Computed values

- single rhodium atom on the (110) face of tungsten: PBEsol (remark: the same calculation in r2SCAN+rVV10 missed its lab check on barriers) hopping diffusion barrier E_hop along the lowest-barrier direction 0.759 eV
- hydrolysis of the Si–O bond in the SiO2 cluster model Si(OH)3-OSi(OH)3 by H2O in aqueous solution, in neat water with 2 additional explicit waters, associative route: ωB97M-V/C-PCM//B3LYP-D4 (remark: this method missed its lab check; in ωB97M-V/SMD it lies below a neighboring minimum, so is no barrier from that side) Gibbs free energy of the first transition state (Si-O bond formation) relative to the separated reactants at 25 °C 53.6 kJ mol⁻¹, Gibbs energy ΔG of transition state 2 (transfer of hydrogen) relative to the infinitely separated reactants at 25 °C 83.0 kJ mol⁻¹
- the gas-phase dissociation AlCl(NEtMe) → AlCl + NEtMe: r2SCAN-D4//ωB97X-D3(BJ) (remark: not checked against measurements) BDE(0 K) 2.00 eV
- theta-CuAl2 (I4/mcm), Ni on Al's site: RPBE (remark: not checked against measurements) lowest principal value of the force dipole tensor (positive when it dilates the crystal) -6.5 eV, middle principal value of the elastic dipole tensor P_ij (positive = expands the crystal) -4.1 eV, elastic dipole tensor, max. principal value (> 0 for expansion) -1.3 eV
- reaction Co(iPr-amd)2(g) + 2 SiH3N(CH3)2(g) → CoSi2(s) + 2 HN(CH3)2(g) + 2 CH3CCH(g) + 4 CH3CN(g) + C2H4(g) + 7 H2(g), iPr-amd: N,N'-diisopropylacetamidinate: rev-vdW-DF2 (remark: this method missed its lab check, putting depositions too far uphill) reaction energy without zero-point or thermal corrections 9.13 eV, reaction Gibbs energy at 200 °C with all gaseous species at partial pressures of 1 bar -1.56 eV, reaction Gibbs energy at 300 °C with all gaseous species at partial pressures of 1 bar -3.45 eV, reaction Gibbs energy at 400 °C with all gaseous species at partial pressures of 1 bar -5.33 eV
- aluminium (Al) (Fm-3m), γ-line for a rigid shift of 1/2[110] on the (001) plane: r2SCAN magnitude of the slip displacement vector 2.825 Å
- SiMe3(NMe2) adsorbed on fluorinated β-Ga2O3(010), with 2.9 terminal F and 8.7 bridging F per nm², intact molecule, surface coverage 0.73 nm^-2: r2SCAN+rVV10 (remark: the surface is metastable, as it has a lower form) Q_Bader(adsorbate), net 0.30 e, ΔE_vac on adsorption -1.19 eV
- orthorhombic calcium titanium trioxide: r2SCAN+rVV10 with PBEsol's Born charges and ε∞ (remark: this method missed its lab check; a very soft mode makes the permittivity uncertain along one axis; functionals disagree over twofold along one direction; the soft mode is very sensitive to the pseudopotentials; r2SCAN+rVV10 overestimates undoped CaTiO3's permittivity) ε(0) (at 0 K) 491.0
- otherwise H-passivated Si(001)-2×1 surface, reaction SnCl4(g) → SnCl3* + Cl* (dissociative adsorption) at the two atoms of one dimer (bare Ge and bare Ge), in-plane supercell area 2.36 nm²: r2SCAN+rVV10 (remark: not checked against measurements) product energy referenced to the separated reactants -2.66 eV
- anatase TiO2 co-doped with 1 Ba and 2 Ta on Ti sites per 8 formula units, minimum-energy configuration among those examined, symmetry P2, at zero applied stress, ideal anatase axes ordered a ≤ b: r2SCAN+rVV10 (remark: not checked against measurements; includes local shifts around the defects) mean Ti polar displacement along the a axis 0.015 Å, mean polar displacement Δ_Ti along b 0.015 Å, mean Ti polar displacement ⟨u_c⟩ 0.000 Å, ionic polarization calculated from formal charges 5.8 μC/cm2
- amorphous In-Ga-Zn-O (In:Ga:Zn = 2:1:2), Zn atom (bonded to 4 O; 2.38 Å from the defect) at interstitial H (charge +1; as a hydroxyl; nearest metals Zn at 2.4 Å, Zn at 2.5 Å, In at 2.8 Å, Ga at 3.0 Å and In at 3.1 Å): HSE06 on r2SCAN geometries (remark: such values missed their lab check; a learned potential made the glass) ⁶⁷Zn quadrupole coupling constant (C_Q) -20.1 MHz
- sphalerite zinc telluride, tin incorporated on the zinc sublattice: DD-RSH-CAM (remark: a charge may not be stable) zero-phonon energy for electron capture at a centre of charge +1 1.67 eV, reorganization energy for electron capture by the q = +1 defect 0.65 eV, emission peak energy for radiative electron capture in charge state +1 1.02 eV, 300 K emission peak width (FWHM) for capture of a CBM electron by the +1 charge state 0.44 eV